Calculated properties

Wulff shape of antipolar orthorhombic (Pbca) HfO2, long axis a, bare, built from the faces (001), (010), (011), (100), (201), (210), (211) by r2SCAN+rVV10 (remark: not checked against measurements) => area share of the (211) faces 91 %, area share of the (100) faces 2 %, area share of the (001) faces 3 %, area share of the (010) faces 3 %, area share of the (011) faces 0.0 %, area share of the (201) faces 0.0 %